{"formula": "non-crystalline In–Ga–Zn oxide with [In]:[Ga]:[Zn] = 3:2:1", "case": "O atom (bonded to 1 In, 1 Ga and 1 Zn at 1.79 to 2.06 Å), melt-quench model no. 6, without defects", "xc": "LAK on r2SCAN geometries", "remark": "such values missed their lab check; a learned potential made the glass; the sign means little, as η is near 1", "C_Q (e²qQ/h) of ¹⁷O [MHz]": -3.31}
{"formula": "amorphous SiO2 with 4.1 F per nm²", "case": "etch step (*O)2SiF2 + COF2(g) → (*O)SiF3 + *OCOF (COF2 breaking the Si-O back bond; once the site has reacted with 1 HF), at the Si that starts bonded to F at 1.56, F at 1.57, O at 1.60 and O at 1.60 Å, whose 1.60 Å bond breaks, 1.45 nm² cell", "xc": "r2SCAN+rVV10", "remark": "not checked against measurements; one patch of a glass that a learned potential made; one site of one small amorphous model; the surface is metastable, as it has a lower form", "ΔE_ads prior to reaction (< 0 when bound) [eV]": -0.48, "energy of the product state with respect to the non-interacting reactants [eV]": -0.69, "reaction energy at the most favourable site found (product relative to separated reactants) [eV]": -0.79}
{"formula": "non-crystalline In–Ga–Zn oxide with [In]:[Ga]:[Zn] = 5:1:6", "case": "Zn atom (bonded to 4 O; 3.24 Å from the defect) at an O vacancy (charge 0; the missing O was bonded to 1 In and 2 Zn; nearest metals In at 1.3 Å, Zn at 1.7 Å, Zn at 2.7 Å, Zn at 2.8 Å and Zn at 3.2 Å)", "xc": "LAK on r2SCAN geometries", "remark": "such values missed their lab check; a learned potential made the glass; includes a lasting rearrangement of the glass; the sign means little, as η is near 1", "⁶⁷Zn quadrupole coupling constant (C_Q) [MHz]": 38.4}
{"formula": "missing O atom with F added, near the boundary of amorphous Al2O3 on amorphous SiO2", "case": "5.2 angstroms inside the Al2O3 (amorphous) from interface 1", "xc": "HISS", "remark": "one site in one model; not checked against measurements", "binding energy with respect to atomic F (positive = exothermic binding), q = 0 → 0 [eV]": 5.91, "binding energy with respect to atomic F (positive = exothermic binding), q = -1 → -1 [eV]": 6.75, "binding energy Eb referenced to an isolated F atom, positive for a bound state, for the Fermi level at the conduction band minimum of amorphous Al2O3 [eV]": 5.83}
{"formula": "cleavage of the Si-N bond in Si(NHSiH3)(NH2)2-NHSiH3 (Si3N4 cluster model) by aqueous HF in the presence of HCl", "case": "associative mechanism, 3 additional explicit waters, preformed etchant complex at 1 mol/L", "xc": "LC-ωPBE-D3(BJ)/SMD//B3LYP-D4", "remark": "this method missed its lab check", "G(INT3, adduct) − G(separated reactants) at 25 °C [kJ/mol]": -129.7, "relative Gibbs energy of TS4 (Si-N bond breaking, 25 °C, separated reactants set to zero) [kJ/mol]": -114.8, "relative Gibbs energy of the post-reaction complex (25 °C, separated reactants as zero) [kJ/mol]": -130.5}
{"formula": "the gas-phase dissociation CrCp(NH2) → Cr(NH2) + Cp", "xc": "B2GP-PLYP-D3(BJ)//ωB97X-D3(BJ)", "remark": "not checked against measurements", "BDE(0 K) [eV]": 3.61}
{"formula": "β-trisilicon tetranitride", "case": "hafnium–magnesium complex (Hf_Si–Mg_Si), lowest-energy structure taken separately for each charge", "xc": "DD-r2SCAN", "remark": "the supercell may bias an open shell's anisotropy; not checked against measurements", "linear strain dependence of the formation energy under in-plane biaxial tension on (001), defect charge -1, Fermi level pinned at the valence band edge [meV/%]": -438, "minimum ∂E_form/∂ε over orientations, uniaxial tension along [100] with lateral relaxation, charge state -1, Fermi level at Ev [meV/%]": -291, "maximum strain derivative of the defect formation energy over orientations, uniaxial tension along [100], charge state -1, Fermi level at the VBM [meV/%]": -2}
{"formula": "the aqueous cleavage of the Si-P bond of SiH2(OH)-PH2 (a cluster model of phosphorus-doped silicon) by HF with H3O⁺", "case": "3 further explicit waters, etchant at 1 mol/L, its parts already together, associative path", "xc": "r2SCAN-D4/SMD//B3LYP-D4", "remark": "this method missed its lab check", "G(reactant complex) − G(separated reactants) at 25 °C [kJ/mol]": 25.5, "Gibbs free energy of the first transition state (Si-F bond formation and 2 H transfers) relative to the separated reactants at 25 °C [kJ/mol]": 50.5, "Gibbs free energy at 25 °C of adduct intermediate Int1 referenced to the infinitely separated reactants [kJ/mol]": 21.0, "free energy of the hydrogen-transfer transition state TS2 with respect to the isolated reactants at 25 °C [kJ/mol]": 42.1, "Gibbs free energy of the second intermediate (adduct) relative to the separated reactants at 25 °C [kJ/mol]": 15.3, "G(INT3, adduct) − G(separated reactants) at 25 °C [kJ/mol]": -1.1}
{"formula": "V3Si (trivanadium silicide)", "sg": "Pm-3n", "case": "random distribution of V on the Si sublattice, 25% of Si sites, equivalent to 6.2 per 100 total lattice sites", "xc": "GGA-PBEsol", "RMS atomic displacement from lattice sites [Å]": 0.02, "greatest principal strain in any simulation cell with respect to the perfect crystal of equal volume, uncertain by ≤2 points [%]": 0.1}
{"formula": "rutile GeO2", "sg": "P42/mnm", "case": "Sc on Ge's site, charge -1, atom: Ge with 6 O at 1.84 to 1.93 Å, 2.9 Å from the defect", "xc": "r²SCAN", "net Bader charge on Ge in the ground state [e]": 2.59, "defect-induced change in the Bader charge on germanium [e]": 0.01}
{"formula": "TS of the protolysis MoCl4(g) + CH3SH(g) → Mo(CH3S)Cl3(g) + HCl(g)", "case": "on the triplet potential energy surface", "xc": "ωB97X-D3(BJ)", "forming H–Cl bond length [Å]": 1.51, "H–Cl Mayer bond order (forming bond)": 0.51}
{"formula": "amorphous In-Ga oxide (In:Ga = 1:2)", "case": "O atom (bonded to 2 In and 2 Ga; 3.02 Å from the defect) at an O vacancy holding one H (charge +1; as H on metal; the missing O was bonded to 1 In and 2 Ga; nearest metals Ga at 1.7 Å, In at 2.0 Å, Ga at 2.6 Å, Ga at 3.3 Å and In at 3.4 Å)", "xc": "r²SCAN", "remark": "not checked against measurements; a learned potential made the glass; without the cell's charged background, about 0.2 eV higher per unit of positive charge; with the core hole its sign may differ", "initial-state O 1s core-level binding energy shift relative to the O average in the defect-free film [eV]": 0.01, "initial-state O 1s core-level binding energy shift relative to the same atom in the defect-free structure [eV]": 0.18}